gaseous Ni(dmap)2, name: bis(1-dimethylamino-2-propoxo)nickel
functional: ωB97X-D3(BJ)
nickel–oxygen distance (centre to ligand): 1.841 Å
nickel–nitrogen distance (centre to ligand): 1.946 Å
angle between two Ni–N bonds: 178 degrees
minimum N-Ni-O angle: 89 degrees
largest angle subtended at Ni by N and O: 91 degrees
angle between two Ni–O bonds: 179 degrees

gaseous NiOBr⁺, triplet, rearranged, cation of: bromooxonickel
functional: ωB97X-D3(BJ)
nickel–oxygen distance: 1.790 Å
nickel–bromine distance: 3.104 Å
angle between the Ni–Br and Ni–O bonds: 28 degrees

gas-phase protolysis Ni(tmeda)Cl2 + CH3OH → Ni(tmeda)(CH3O)Cl + HCl, tmeda: tetramethylethylenediamine
functional: ωB97X-D3(BJ)
d(Ni–O) of the new bond in the first product: 1.87 Å
Mayer bond order of the first product's new nickel–oxygen bond: 0.75
net atomic charge of Ni in the first product by Hirshfeld partitioning: 0.30 e
H-Cl distance (new bond, second product): 1.28 Å
MBO of the newly formed H–Cl bond in product 2: 0.99

gaseous Ni(OH)⁻, triplet, anion of: hydroxonickel
functional: ωB97X-D3(BJ)
remark: a ground state's spin is unsure
nickel–oxygen distance: 1.854 Å